Calculated properties

PET-MAD, harmonic, on a structure that the potential relaxed and DFT didn't gives Lu2Zn2O5 (space group C2/m) a lowest optical phonon at Γ (negative if imaginary) by a learned potential of 74 cm⁻¹, a highest phonon at Γ without the LO shift by a learned potential of 628 cm⁻¹, a lowest phonon among the waves that double the cell (negative if imaginary) by a learned potential of 43 cm⁻¹, a most imaginary phonon (negative, or 0 if there is none) by a learned potential of 0 cm⁻¹, a top of the phonon spectrum by a learned potential of 647 cm⁻¹ and a mean phonon frequency by a learned potential of 301 cm⁻¹. PET-MAD, harmonic, on a structure that the potential relaxed and DFT didn't predicts that Ta5Ge (space group P-3c1) has a lowest optical phonon at Γ (negative if imaginary) by a learned potential of 78 cm⁻¹, a highest phonon at Γ without the LO shift by a learned potential of 225 cm⁻¹, a lowest phonon among the waves that double the cell (negative if imaginary) by a learned potential of 44 cm⁻¹, a most imaginary phonon (negative, or 0 if there is none) by a learned potential of 0 cm⁻¹, a top of the phonon spectrum by a learned potential of 225 cm⁻¹ and a mean phonon frequency by a learned potential of 133 cm⁻¹. PET-MAD, harmonic, on a structure that the potential relaxed and DFT didn't predicts that Ti2SnO6 (space group P2_1/c) has a lowest optical phonon at Γ (negative if imaginary) by a learned potential of 44 cm⁻¹, a highest phonon at Γ without the LO shift by a learned potential of 814 cm⁻¹, a lowest phonon among the waves that double the cell (negative if imaginary) by a learned potential of 20 cm⁻¹, a most imaginary phonon (negative, or 0 if there is none) by a learned potential of 0 cm⁻¹, a top of the phonon spectrum by a learned potential of 839 cm⁻¹ and a mean phonon frequency by a learned potential of 380 cm⁻¹. PET-OMat, harmonic, on a structure that the potential relaxed and DFT didn't predicts that YCoHfN3 (space group Pnma) has a lowest optical phonon at Γ (negative if imaginary) by a learned potential of 63 cm⁻¹, a highest phonon at Γ without the LO shift by a learned potential of 914 cm⁻¹, a lowest phonon among the waves that double the cell (negative if imaginary) by a learned potential of 42 cm⁻¹, a most imaginary phonon (negative, or 0 if there is none) by a learned potential of 0 cm⁻¹, a top of the phonon spectrum by a learned potential of 925 cm⁻¹ and a mean phonon frequency by a learned potential of 333 cm⁻¹. PET-MAD, harmonic, on a structure that the potential relaxed and DFT didn't predicts that Nb3C3Sb (space group P4/mmm) has a lowest optical phonon at Γ (negative if imaginary) by a learned potential of 7 cm⁻¹, a highest phonon at Γ without the LO shift by a learned potential of 587 cm⁻¹, a lowest phonon among the waves that double the cell (negative if imaginary) by a learned potential of -132 cm⁻¹, a most imaginary phonon (negative, or 0 if there is none) by a learned potential of -132 cm⁻¹ and a top of the phonon spectrum by a learned potential of 680 cm⁻¹. PET-MAD, harmonic, on a structure that the potential relaxed and DFT didn't gives LaGa3O6 (space group C2/c) a lowest optical phonon at Γ (negative if imaginary) by a learned potential of 68 cm⁻¹, a highest phonon at Γ without the LO shift by a learned potential of 777 cm⁻¹, a lowest phonon among the waves that double the cell (negative if imaginary) by a learned potential of 54 cm⁻¹, a most imaginary phonon (negative, or 0 if there is none) by a learned potential of 0 cm⁻¹, a top of the phonon spectrum by a learned potential of 780 cm⁻¹ and a mean phonon frequency by a learned potential of 351 cm⁻¹. PET-MAD, harmonic, on a structure that the potential relaxed and DFT didn't gives NiBBi (space group P-1) a lowest optical phonon at Γ (negative if imaginary) by a learned potential of 6 cm⁻¹, a highest phonon at Γ without the LO shift by a learned potential of 812 cm⁻¹, a lowest phonon among the waves that double the cell (negative if imaginary) by a learned potential of 3 cm⁻¹, a most imaginary phonon (negative, or 0 if there is none) by a learned potential of 0 cm⁻¹, a top of the phonon spectrum by a learned potential of 812 cm⁻¹ and a mean phonon frequency by a learned potential of 273 cm⁻¹. PET-OMat, harmonic, on a structure that the potential relaxed and DFT didn't predicts that Pt3AgO (space group Pm) has a lowest optical phonon at Γ (negative if imaginary) by a learned potential of 7 cm⁻¹, a highest phonon at Γ without the LO shift by a learned potential of 652 cm⁻¹, a lowest phonon among the waves that double the cell (negative if imaginary) by a learned potential of 3 cm⁻¹, a most imaginary phonon (negative, or 0 if there is none) by a learned potential of 0 cm⁻¹, a top of the phonon spectrum by a learned potential of 656 cm⁻¹ and a mean phonon frequency by a learned potential of 190 cm⁻¹. PET-MAD, harmonic, on a structure that the potential relaxed and DFT didn't predicts that InTi4N5 (space group R-3m) has a lowest optical phonon at Γ (negative if imaginary) by a learned potential of 47 cm⁻¹, a highest phonon at Γ without the LO shift by a learned potential of 645 cm⁻¹, a lowest phonon among the waves that double the cell (negative if imaginary) by a learned potential of 36 cm⁻¹, a most imaginary phonon (negative, or 0 if there is none) by a learned potential of 0 cm⁻¹, a top of the phonon spectrum by a learned potential of 674 cm⁻¹ and a mean phonon frequency by a learned potential of 371 cm⁻¹. PET-MAD, harmonic, on a structure that the potential relaxed and DFT didn't predicts that AlSnO2 (space group P1) has a lowest optical phonon at Γ (negative if imaginary) by a learned potential of 6 cm⁻¹, a highest phonon at Γ without the LO shift by a learned potential of 852 cm⁻¹, a lowest phonon among the waves that double the cell (negative if imaginary) by a learned potential of 4 cm⁻¹, a most imaginary phonon (negative, or 0 if there is none) by a learned potential of 0 cm⁻¹, a top of the phonon spectrum by a learned potential of 852 cm⁻¹ and a mean phonon frequency by a learned potential of 377 cm⁻¹. PET-OMat, harmonic, on a structure that the potential relaxed and DFT didn't predicts that V3PdSb3 (space group P3112) has a lowest optical phonon at Γ (negative if imaginary) by a learned potential of 41 cm⁻¹, a highest phonon at Γ without the LO shift by a learned potential of 287 cm⁻¹, a lowest phonon among the waves that double the cell (negative if imaginary) by a learned potential of 24 cm⁻¹, a most imaginary phonon (negative, or 0 if there is none) by a learned potential of 0 cm⁻¹, a top of the phonon spectrum by a learned potential of 289 cm⁻¹ and a mean phonon frequency by a learned potential of 149 cm⁻¹. PET-OMat, harmonic, on a structure that the potential relaxed and DFT didn't gives YTiN (space group Cmm2) a lowest optical phonon at Γ (negative if imaginary) by a learned potential of -172 cm⁻¹, a highest phonon at Γ without the LO shift by a learned potential of 617 cm⁻¹, a lowest phonon among the waves that double the cell (negative if imaginary) by a learned potential of -172 cm⁻¹, a most imaginary phonon (negative, or 0 if there is none) by a learned potential of -172 cm⁻¹ and a top of the phonon spectrum by a learned potential of 620 cm⁻¹.